Crystal  Symmetry  System  Theory  Remark  Result  expt.
mitrofanovite Pt3Te4  -  Ir_Pt center (next to 3 Pt and 3 Te), 1 in 12  MS-B86bl  -  average DOS within approximately ±0.4 eV of the Fermi level 0.347 states/eV per atom  -
SnPt4Ca2Si3  P-4m2, tetragonal  V_Si^{×} center (4-fold site), 30-atom cell  r2SCAN meta-GGA  -  average DOS within approximately ±0.4 eV of the Fermi level 0.426 states/eV per atom  -
InTlSrBaI6  R3, rhombohedral  -  DFT-LDA  -  average volume per atom 44.6 Å^3/atom  -
K4Ta3BiO12  Im-3m  neutral Ta vacancy, 40-atom cell  DFT (PBEsol)  doubtful: the moment doesn't fit the electron count, so bands are partly filled on this k-mesh  total magnetic moment per cell 4.777 μ_B; highest spin magnetic moment among all atomic sites 0.578 μ_B  -
MoTiSi  Pnma, orthorhombic  (001) face, 4.0 Å film  r2SCAN meta-GGA  -  specific surface energy 2.58 J m-2  -
Mn2Fe3Pd  C2/m  (010) surface, 3.5 Å film  HSE06 hybrid DFT  -  vacuum work function 4.16 eV  -
Nb3WSi2C6  P3m1  Sn substituting for Si (site 1 of 2), 1 in 6  optB88-vdW  -  average DOS within approximately ±0.4 eV of the Fermi level 0.441 states/eV per atom  -
α-VSr2O4  I4/mmm, tetragonal  Ta_V center, 1 in 5  PBEsol+DMFT  -  largest screened d-shell local moment in the paramagnetic phase 1.058 μ_B; largest instantaneous d-electron local moment 1.671 μ_B  -
AlNi3La2Ge4  C222, orthorhombic  As_Ge center (site 1 of 3), 1 in 12  HSE06 hybrid DFT  -  average DOS within approximately ±0.4 eV of the Fermi level 0.318 states/eV per atom  -
Sc4HfTiO10  Cm  neutral Ti-on-Sc antisite (site 2 of 4), 48-atom cell  r2SCAN+D3(BJ)  -  calculated width of the largest electronic gap close to E_F 3.503 eV; calculated HOMO-LUMO gap 0.269 eV  -
TaBa2S2Se2  I4/mmm, tetragonal  (001) face, 16.1 Å film  DFT (PBEsol)  -  vacuum work function 3.35 eV  -
ordered BaS0.8Te0.2  Immm, orthorhombic  -  r2SCAN meta-GGA  -  calculated band gap E_g 2.13 eV  -
ordered SbSe0.5S1.5  Cm, monoclinic  -  rVV10  -  enthalpy of formation -0.31 eV per atom  -
anti-ThCr2Si2-type BiGd2O2  -  -  r2SCAN meta-GGA  -  average volume per atom 20.8 Å^3/atom  -
Nb2ScB4  Immm, orthorhombic  -  PET-OMAD-S (machine-learned potential)  without LO-TO splitting  top zone-centre optical mode 704 cm-1  -
GaPdHf4  P4/mcc, tetragonal  Pt_Pd center, 1 in 4  r2SCAN meta-GGA  -  substitution energy E_sub -1.05 eV  -
Sc2Ni5Cu5  Pmmm  Ti substituting for Sc (next to 10 Cu and 8 Ni), 1 in 4  HSE06 hybrid DFT  -  average DOS within approximately ±0.4 eV of the Fermi level 0.486 states/eV per atom  -
Cd2Sr3P4  C2/m, monoclinic  (010) face, 6.4 Å film  r2SCAN+D3(BJ)-ATM  doubtful: the cells may differ in a second way, such as a distortion that only some of them made, so their differences needn't come from the stated change  specific surface energy 1.01 J m-2  -
KLiO  Cmce  (001) surface, 6.4 Å film  DFT (PBEsol)  -  electron affinity χ 1.81 eV  -
SnSi6  C2/m, monoclinic  V_Si^{×} center (site 2 of 6), 42-atom cell, Si-rich  AM05  doubtful: it includes the strain energy of another functional's geometry  formation energy E_f 3.22 eV  -
trigonal barium silicide  -  K_i^{×} center, 54-atom cell, Si-rich  r2SCAN+rVV10  doubtful: the cells may differ in a second way, such as a distortion that only some of them made, so their differences needn't come from the stated change  formation energy E_f 3.07 eV  -
AlAuCa  P4/nmm, tetragonal  (100) face, 6.4 Å film  HSE06 hybrid DFT  -  average DOS within approximately ±0.2 eV of the Fermi level 0.538 states/eV per atom  -
PbGe3STe3  Cm, monoclinic  -  r2SCAN meta-GGA  doubtful: it relaxed to a cell whose proportions differ from the given one's by over 8%  CBM effective mass 0.22 m₀  -
Ga2Ba5Sb  Fmmm, orthorhombic  -  r2SCAN meta-GGA  -  a 12.38 Å; b lattice parameter 12.38 Å; lattice parameter c 16.84 Å  -
LaPd2Sn2  C2/m  (110) surface, 13.0 Å film  r2SCAN+SOC  -  vacuum work function 4.52 eV  -
Ni6Sc2Si  P-3m1, trigonal  (0001) face, 10.6 Å film  r2SCAN meta-GGA  -  vacuum work function 4.55 eV  -
Mg4Cd2Y3Ag3  Imm2  -  DFT (PBEsol)  -  average DOS within approximately ±0.4 eV of the Fermi level 0.478 states/eV per atom; G_VRH 27.94 GPa; VRH-averaged elastic modulus E 73.06 GPa; highest Γ-point phonon frequency of the simulation cell 263.6 cm-1; mixing enthalpy with respect to F-43m Mg2YAg and F-43m Cd2YAg 8.534 meV/atom; polycrystalline Poisson's ratio ν (Hill average) 0.307  -
Ga2NiRh4Mn  P4/mmm, tetragonal  V_Ni^{×} center, 32-atom cell  DFT (PBEsol)  -  average DOS within approximately ±0.4 eV of the Fermi level 0.816 states/eV per atom; spin polarization around the Fermi energy 15.36 %; total magnetic moment per cell 20.51 μ_B; highest spin magnetic moment among all atomic sites 3.365 μ_B  -
B4CO4  I-4, tetragonal  -  HSE06 hybrid DFT  -  calculated band gap E_g 7.06 eV  -
Pt3Co  Pm-3m, cubic  -  DFT (PBEsol)  -  average DOS within approximately ±0.4 eV of the Fermi level 1.331 states/eV per atom; spin polarization around the Fermi energy -42.64 %; highest spin magnetic moment among all atomic sites 1.943 μ_B  ordered moment = 1.64 μB (L1_2 ordered, for Co, bulk, chemically ordered, polarized neutron scattering)
ZnPt9Ti2  P4/mmm, tetragonal  V_Pt^{×} center (site 2 of 4), 24-atom cell  HSE06 hybrid DFT  -  average DOS within approximately ±0.4 eV of the Fermi level 0.407 states/eV per atom  -
RuSr4O6  R-3c, rhombohedral  -  optB88-vdW  -  calculated band gap E_g 0.00 eV  -